Calculated properties

According to SevenNet-l3i5 (machine-learned potential), Al-site Pb in cubic RuFeAl₂ (space group Fm3̄m) (substitution level 1/16) has a substitution energy of 2.96 eV. According to SOGGA, a (110)-oriented surface of tetragonal Sc₃Ru₂Al (space group P4/mmm) (slab thickness = 4.6 Å) has a work function of 4.01 eV.